First-principles data

TiGeO4 (Cmmm), element: Li; the filling of voids (r2SCAN); Li atoms taken up per formula unit: 2
Al2WO6 (P-31m), element: Li; the filling of voids (r2SCAN); Li atoms taken up per formula unit: 2
ZnCoFe4O8 (R3m), element: Li; the filling of voids (a learned potential's choice of filling); Li atoms taken up per formula unit: 2
La2MgNiO6 (R-3); the filling of voids (a learned potential's choice of filling); Li atoms taken up per formula unit: 2
Ba3FeSbO7 (I4mm); the filling of voids (a learned potential's choice of filling); Li atoms taken up per formula unit: 1